amorphous Al2O3 with 7.2 OH per 100 Å² of surface, reaction O-H* + benzaldehyde → O-(benzaldehyde·H)*, 1.11 nm² cell, gas at 10 Pa by transition-state theory on ωB97M-V//r²SCAN+rVV10 (remark: r2SCAN+rVV10 missed its lab check on sticking probabilities; a higher saddle may lie on the way; no saddle was found; one patch of a glass that a learned potential made; other bonds change too; the path is probably at a poor site; the slab has a lower form) -> log10 of the site-normalised forward rate (s⁻¹) at 250 °C, reverse step neglected 4.3
bare TiN(100) slab, reaction MoCl5 → MoCl4* + Cl* at a full inhibitor layer of thiophene (bound by thiophene → C4H3S* + ½ H2; 3.9 per nm²), 1.78 nm² cell, gas at 10 Pa by transition-state theory on r²SCAN+rVV10 (remark: not checked against measurements; no saddle was found; the products lie above the transition state; with estimated vibrations) -> log10 of the site-normalised forward rate (s⁻¹) at 400 °C, reverse step neglected 4.1
clean tungsten (110) surface, reaction AlMe3 → AlMe2* + Me* (AlMe3 = trimethylaluminium) at a full inhibitor layer of (dimethylamino)trimethylsilane (bound by SiMe3(NMe2) → SiC5H14N* + ½ H2; 2.0 per nm²), 1.48 nm² cell, gas at 10 Pa by transition-state theory on rev-vdW-DF2//r²SCAN+rVV10 (remark: not checked against measurements; with estimated vibrations) -> log10 of the site-normalised forward rate (s⁻¹) at 250 °C, reverse step neglected 4.4
clean molybdenum (110) surface, reaction MoO2Cl2 → MoO2Cl* + Cl* at a full inhibitor layer of CF3COOH (bound by CF3COOH → C2OF3* + O* + ½ H2; 3.9 per nm²), less one molecule per cell,, 1.54 nm² cell, gas at 10 Pa by transition-state theory on optB88-vdW//r²SCAN+rVV10 (remark: not checked against measurements; no saddle was found; the products lie above the transition state; with estimated vibrations) -> log10 of the site-normalised forward rate (s⁻¹) at 400 °C, reverse step neglected 4.2